Computed values

formula & symmetry & system & theory & remark & result \\
\hline
Br4 I1 In5 & C2/m, monoclinic & +1.2% shear strain between [001] and [010] & PBEsol & - & energy difference ΔE with respect to the unstrained lattice 0.144 meV per atom; tangential stress 0.172 GPa \\
C$_{12}$H$_{8}$O$_{4}$S$_{4}$ & C222$_{1}$, orthorhombic & -2.4% biaxial strain in the (001) plane & r2SCAN+D3(BJ)-ATM & - & energy difference ΔE with respect to the unstrained lattice 3.086 meV per atom; ⟨σ$_{∥}$⟩ (tension positive) -2.147 GPa \\
La2TaNbO8 & C2 & -2.25% biaxial strain in the (100) plane & SevenNet-l3i5 (machine-learned potential) & - & energy difference ΔE with respect to the unstrained lattice 7.653 meV per atom; ⟨σ$_{∥}$⟩ (tension positive) -4.107 GPa \\
C1 Fe2 La1 Si2 Y1 & Cm, monoclinic & +2.4% uniaxial strain along [010], other dimensions held & SevenNet-0 (machine-learned potential) & - & energy difference ΔE with respect to the unstrained lattice 5.454 meV per atom; uniaxial stress σ (positive in tension) 4.351 GPa \\
Al1 Ba4 Ga3 Mg4 & I4mm, tetragonal & +0.75% uniaxial strain along [110] & r2SCAN & - & energy difference ΔE with respect to the unstrained lattice 0.279 meV per atom; uniaxial stress σ (positive in tension) 0.436 GPa \\
Co2 Fe3 Mn2 & Cm, monoclinic & +1.8% shear strain between [010] and [001] & MEAM (force field) & doubtful: this method may have relaxed the cell to another structure than the given one & energy difference ΔE with respect to the unstrained lattice 0.548 meV per atom; tangential stress 0.831 GPa \\
Cd4Zn4Se7Te & Pmm2 & +3% shear strain between [001] and [100] & PBEsol & - & energy difference ΔE with respect to the unstrained lattice 2.006 meV per atom; tangential stress 0.821 GPa \\
In2Ga3P5 & Imm2 & +1.6% biaxial strain in the (100) plane, other dimensions held & MACE-MPA-0 (machine-learned potential) & - & energy difference ΔE with respect to the unstrained lattice 6.442 meV per atom; ⟨σ$_{∥}$⟩ (tension positive) 2.684 GPa \\